Simulation summary

r²SCAN+rVV10 run on bare C54-TiSi2(001), C atom (bonded to 3 H and N, and to Ti of the surface; one of 2 alike) of intact adsorbed Ta(NMe2)5, coverage 0.64 per nm² (remark: the thin slab distorts; the surface is metastable, as it has a lower form; at best metastable, as a reacted form is lower) finished: shortest C-H bond distance = 1.10 Å, longest C–H bond = 1.12 Å, carbon–nitrogen bond length = 1.43 Å, carbon–titanium bond distance to the surface = 2.72 Å, Δz above the uppermost heavy atom of the adsorbate-free surface = 2.7 Å
r²SCAN+rVV10 run on α-cristobalite SiO2(101) with 2.4 OSiMe3 and 2.4 OH per nm², surface C atom (bonded to 3 H, and to S of the adsorbate; 1.8 Å below the adsorbate-free surface's top heavy atom) beside reacted SOCl2 (turned into CH3Cl2OS (with CH3 from the slab, on Si)), coverage 0.61 per nm² (remark: one of several forms of this termination; other products may be lower) finished: shortest C-H bond distance = 1.08 Å, longest C–H bond = 1.09 Å, r(C_surf–S_ads) = 1.80 Å
r²SCAN+rVV10 run on anatase TiO2(001) hydroxylated to 4.7 terminal OH groups/nm², C atom (in C6H18N3O3Ti; bonded to 2 H, N and O) of the adsorbed product of the step O-Ti(NMe2)3* + O3 → O-Ti(NMe2)2(NMeCH2-OOOH)* (earlier: Ti(NMe2)4 binds at O-H and loses NMe2 as HNMe2), surface coverage 0.78 nm⁻² (remark: the real surface's full reconstruction is left out; the product may have lower forms) finished: shortest C-H bond distance = 1.09 Å, longest C–H bond = 1.10 Å, carbon–nitrogen bond length = 1.39 Å, carbon–oxygen bond length = 1.51 Å, Δz above the uppermost heavy atom of the adsorbate-free surface = 1.3 Å
r²SCAN+rVV10 run on bare Ru(0001), C atom (bonded to 3 H and B, and to Ru of the surface; one of 3 alike) of intact adsorbed BMe3, coverage 0.99 per nm² finished: shortest C-H bond distance = 1.09 Å, longest C–H bond = 1.16 Å, carbon–boron bond length = 1.62 Å, carbon–ruthenium bond distance to the surface = 2.38 Å, Δz above the uppermost heavy atom of the adsorbate-free surface = 2.4 Å
r²SCAN+rVV10 run on bare Mo(110), C atom (bonded to 3 H and Si; one of 3 alike) of intact adsorbed SiMe3(OH), coverage 0.89 per nm² finished: shortest C-H bond distance = 1.09 Å, longest C–H bond = 1.10 Å, carbon–silicon bond length = 1.85 Å, Δz above the uppermost heavy atom of the adsorbate-free surface = 3.7 Å
r²SCAN+rVV10 run on bare GaN(10-10), C atom (bonded to 3 H and Al; one of 2 alike) of intact adsorbed AlMe2(OiPr), coverage 1.01 per nm² (remark: at best metastable, as a reacted form is lower) finished: shortest C-H bond distance = 1.09 Å, longest C–H bond = 1.10 Å, carbon–aluminum bond length = 1.97 Å, Δz above the uppermost heavy atom of the adsorbate-free surface = 2.9 Å
r²SCAN+rVV10 run on amorphous InGaZnO4 with 6.9 OH per nm², C atom (in C6H17HfN2O; bonded to 2 H, N and C; C-N 1.46 Å, C-C 1.53 Å) of the adsorbed product of the step O-Hf(NEtMe)3* + H2O → O-Hf(NEtMe)2(OH)* + HNEtMe (earlier: Hf(NEtMe)4 binds at O-H and loses NEtMe as HNEtMe), coverage 0.86 per nm² (remark: one small patch, and a learned potential made the glass; the surface is metastable, as it has a lower form; the product may have lower forms) finished: shortest C-H bond distance = 1.09 Å, longest C–H bond = 1.10 Å, Δz above the uppermost heavy atom of the adsorbate-free surface = 2.3 Å
r²SCAN+rVV10 run on pristine AlN(10-10), C atom (bonded to 2 H, N and C; C-N 1.51 Å, C-C 1.52 Å) of intact adsorbed Hf(NEtMe)4, surface coverage 0.59 nm⁻² (remark: partly dissociated, with a bond stretched by over 18%; at best metastable, as a reacted form is lower) finished: shortest C-H bond distance = 1.09 Å, longest C–H bond = 1.10 Å, Δz above the uppermost heavy atom of the adsorbate-free surface = 2.8 Å